DFT results

| compound | symmetry | case | theory | remark | result |
|---|---|---|---|---|---|
| α-quartz SiO2 | P3221 | Ag on Si's site, net spin 1 μB at charge 0 and 0 μB at charge -1 | DD-r2SCAN | a lower electronic state was found; such values missed their lab check | relaxation energy (charge 0, from the geometry of charge -1) 1.66 eV; relaxation energy (charge -1, from the geometry of charge 0) 2.31 eV |
| initially bare Si₀.₅Ge₀.₅(100)-p(2×2) with buckled dimers after adsorption of 6.5 O per nm² | - | A = 1.23 nm² per surface cell | HSE06//r2SCAN+rVV10 | a rebuilt layer, which a real surface needn't reach; one random arrangement of the alloy; r2SCAN+rVV10 missed its lab check on level shifts | highest occupied level of the slab's upper half (relative to vacuum) -4.72 eV; lowest unoccupied level of the slab's upper half (relative to vacuum) -3.71 eV |
| interstitial O near the interface of amorphous ZrO2 on amorphous Al2O3 | - | 1.2 Å into the amorphous Al2O3 from interface 2, bonded to 1 Al + 1 O + 1 Zr at charge 0, bonded to 2 Al + 1 Zr at charge -2 | HSE | one site in one model; shallow levels aren't counted; the defect moves or rebonds away from this site; its depth differs with its charge | stable charge with the Fermi level at the VBM of amorphous ZrO2 0.00 e; stable charge with the Fermi level at the CBM of amorphous ZrO2 -2 e |
| first transition state in the aqueous cleavage of the Si-O bond of SiF3-OSn(OH)3 (a cluster model of a silicate of Sn) by F⁻ | - | 3 further explicit waters, etchant at 1 mol/L, associative path; at this point: Si-F forms | B3LYP-D4/C-PCM | - | Si-O distance (bond to the leaving group) 1.579 Å; magnitude of the imaginary frequency 163 cm-1; Si-F distance (forming bond) 2.293 Å; angle between the forming bond and the bond to the leaving group 85 degrees |